{"compound": "gaseous Mn(EtCp)2⁺", "system": "triplet, cation of: bis(ethylcyclopentadienyl)manganese", "method": "r²SCAN-D4//ωB97X-D3(BJ)", "ΔEel(triplet → quintet) [eV]": 0.66}
{"compound": "bare amorphous InGaZnO₄ substrate", "system": "Cl atom (bonded to Ta, and to Ga of the surface) of intact adsorbed TaCl5, coverage = 0.86/nm2", "method": "HSE06 ΔSCF on r²SCAN+rVV10 geometries", "remark": "its lab check passed, but had no case like this; one small patch, and a learned potential made the glass; partly dissociated, with a bond stretched by over 18%; a bond of the surface opens", "BE(Cl 2p3/2) relative to E_vac of the surface prior to adsorption (single-line experimental calibration) [eV]": 205.52}
{"compound": "baddeleyite-type hafnia", "system": "rhenium-for-hafnium substitution (Re(Hf))", "method": "r²SCAN with HSE06 band edges", "remark": "such peaks were too low in GaN", "Eem (radiative h⁺ capture, initial charge 0) [eV]": 1.63}
{"compound": "6-atom Co cluster on CH₃-terminated Si(111), with one CH₃ per top-layer Si atom", "system": "putative global minimum, unreacted with the surface", "method": "r²SCAN+rVV10", "remark": "this method missed its lab check; a larger cell may hold a lower, longer shape; rests on an intact structure that is metastable against reacting with the surface", "E_bind per atom, free-atom reference (positive = stable) [eV]": 2.53, "energy required to break up into separate 4- and 2-atom clusters on the surface [eV]": -3.85, "energy required to break up into separate 3- and 3-atom clusters on the surface [eV]": -4.32}
{"compound": "clean (0001) facet of Ru", "system": "tricarbonyl(trimethylenemethane)ruthenium adsorbed on a full inhibitor layer of butanethiol (bound by BuSH → C4H9S* + ½ H2; 5.7 per nm²), surface cell area 1.57 nm², p = 10 Pa", "method": "transition-state theory on r²SCAN+rVV10", "remark": "not checked against measurements; with estimated vibrations", "log₁₀ of the equilibrium fractional surface coverage of the undissociated molecule at 250 °C, reactions excluded": -10.6}
{"compound": "amorphous SiO2 with 4.1 OH per nm²", "system": "reaction [C4H9O3P]H* + MoF6 → [C4H9O3P]MoF5* + HF at a full inhibitor layer of butylphosphonic acid (bound by BuPO3H2 + OH* → PC4H10O3* + H2O; 3.4 per nm²), less one molecule per cell,, 1.45 nm² cell, gas at 10 Pa", "method": "transition-state theory on rev-vdW-DF2//r²SCAN+rVV10", "remark": "not checked against measurements; a higher saddle may lie on the way; from a constrained structure, not a true saddle; one patch of a glass that a learned potential made; the products lie above the transition state; the separated products may be too high; the slab has a lower form; the top may be a constrained point on the way into the layer; with estimated vibrations", "log10(r_net / s⁻¹) per site at 250 °C, competing reactions neglected": -1.8, "log10(r_net / s⁻¹) per site at 400 °C, competing reactions neglected": -1.6, "log10(r_net / s⁻¹) per site at 550 °C, competing reactions neglected": -1.4}
{"compound": "gas-phase dipolar dissociation e⁻ + Mo(CO)₂(NO) → Mo(CO)(NO)⁻ + CO⁺ + e⁻", "method": "ωB97M-V//ωB97X-D3(BJ)", "remark": "not checked against measurements; unsure, as CCSD(T) disagrees; spin-contaminated", "thermochemical reaction threshold ΔE(0 K) [eV]": 14.53}
{"compound": "amorphous indium zinc oxide with an atomic In:Zn ratio of 2:1", "system": "In atom (bonded to 6 O; to 5 O without the defect; 3.90 Å from the defect) at an O vacancy (charge +2; the missing O was bonded to 4 In; nearest metals In at 2.0 Å, In at 2.1 Å, In at 2.3 Å, In at 2.6 Å and In at 3.4 Å)", "method": "HSE06 on r²SCAN geometries", "remark": "such values missed their lab check, which had only other elements; a learned potential made the glass", "¹¹⁵In quadrupole coupling C_Q (eQV_zz/h) [MHz]": 353}
{"compound": "clean (100)-oriented TiN surface", "system": "bis(ethylcyclopentadienyl)ruthenium adsorbed on a full inhibitor layer of hexamethyldisilazane (bound by SiMe3(NHSiMe3) → Si2C6H18N* + ½ H2; 1.7 per nm²), less one molecule per cell,, slab cell with a surface area of 1.78 nm²", "method": "transition-state theory on r²SCAN+rVV10", "remark": "not checked against measurements; with estimated vibrations", "Arrhenius activation energy for molecular desorption (250 °C) [eV]": 1.22, "log10(ν_des / s⁻¹) for desorption of the intact molecule at 250 °C": 18.2, "decadic logarithm of the molecular desorption rate constant in s⁻¹ at 150 °C": 3.7, "decadic logarithm of the molecular desorption rate constant in s⁻¹ at 250 °C": 6.5, "decadic logarithm of the molecular desorption rate constant in s⁻¹ at 350 °C": 8.4}
{"compound": "reaction HiPr-amd* → iPr-amd* + H* on Co/Si-terminated CoSi2(110)", "system": "HiPr-amd: N,N'-diisopropylacetamidine, iPr-amd: N,N'-diisopropylacetamidinate", "method": "harmonic transition-state theory on RPBE//rev-vdW-DF2", "log₁₀(k_−1/s⁻¹), reverse step, per site with θ = 1 for each reacting adsorbate, T = 300 °C": 5.6, "log10 of the reactive sticking coefficient at 300 °C": -14.2}
{"compound": "TiCl₄* + AlCl₃* ⟶ AlCl₄* + TiCl₃* step at the Al-terminated γ-TiAl (110) slab", "method": "harmonic transition-state theory on RPBE//rev-vdW-DF2", "remark": "may include the slab's own magnetism; close to its periodic image, so may depend on the cell's size", "log₁₀(k_−1/s⁻¹), reverse step, per site with θ = 1 for each reacting adsorbate, T = 300 °C": 7.7}
{"compound": "cleavage of the PH₂PH–H bond in gas-phase P₂H₄", "system": "parent molecule: diphosphane", "method": "B2GP-PLYP-D3(BJ)//ωB97X-D3(BJ)", "remark": "not checked against measurements", "D_0 [eV]": 3.23}
{"compound": "amorphous Al2O3 with 7.2 OH per nm²", "system": "C atom (bonded to 3 H and C) of intact adsorbed acetic acid, coverage 0.90 per nm²", "method": "r²SCAN+rVV10", "remark": "one small patch, and a learned potential made the glass; the surface is metastable, as it has a lower form", "length of the C–H bond [Å]": 1.09, "bond distance R(C–C) [Å]": 1.49, "height z (z = 0 at the top heavy atom of the adsorbate-free surface) [Å]": 1.9}
{"compound": "CHC-covered Si-terminated TiSi(210) surface (cell axes b < c < a)", "system": "lateral cell area: 0.97 nm²", "method": "rev-vdW-DF2", "remark": "the surface itself rearranges", "electron work function at a surface coverage of 6.2 nm⁻² [eV]": 4.38, "average Bader charge per adsorbate at a coverage of 6.2 nm⁻² [e]": -2.01, "electron work function at a surface coverage of 7.2 nm⁻² [eV]": 4.22, "average Bader charge per adsorbate at a coverage of 7.2 nm⁻² [e]": -1.78, "electron work function at a surface coverage of 9.2 nm⁻² [eV]": 3.60, "average Bader charge per adsorbate at a coverage of 9.2 nm⁻² [e]": -1.59}
{"compound": "the aqueous cleavage of the Si-Ge bond of Si(GeH3)2(OH)-GeH3 (a cluster model of SiGe) by F⁻", "system": "3 further explicit waters, etchant at 1 mol/L, associative path", "method": "ωB97M-V/SMD//B3LYP-D4", "remark": "this method missed its lab check; ωB97M-V's barriers for Ge and SiGe are far above those from measured etch rates", "gas-phase electronic contribution to the activation free energy at 25 °C [kJ/mol]": -119.9, "ΔΔG‡_solv (continuum model, 25 °C) [kJ/mol]": 90.3, "zero-point component ΔE_ZPE of the Gibbs activation energy at 25 °C [kJ/mol]": 11.2, "thermal contribution to the activation enthalpy (excluding zero-point energy) at 25 °C [kJ/mol]": -3.6, "contribution of the entropy of activation to ΔG‡ at 25 °C (−TΔS‡) [kJ/mol]": 66.0}
{"compound": "orthorhombic HZO (HfZrO₄)", "space_group": "Cmmm", "system": "gold-for-hafnium substitution (Au(Hf)), atoms exchanged with reservoirs of the pure elements", "method": "r²SCAN with HSE06 band edges", "remark": "not checked against measurements", "defect formation energy at mid-gap [eV]": 11.69, "q minimizing the formation energy E_f(q) at EF = Eg/2 above the VBM [e]": -1}